Compound, System, Theory, Remark, "Core-level C 1s binding-energy shift (relative to C bonded to H, N and 2 C in gaseous SiH3(NiPr2)) [eV]", "Initial-state part of the C 1s shift (relative to C bonded to H, N and 2 C in gaseous SiH3(NiPr2)) [eV]", "Final-state (screening) part of the C 1s shift (relative to C bonded to H, N and 2 C in gaseous SiH3(NiPr2)) [eV]"
clean (-111)-oriented monoclinic HfO2 surface, "C atom (bonded to H, N and 2 C; one of 2 alike) of intact adsorbed SiH3(NiPr2), at a coverage of 0.76/nm²", r²SCAN ΔSCF on r²SCAN+rVV10 geometries, "not checked against measurements; at best metastable, as a reacted form is lower", -0.73, 0.43, -1.16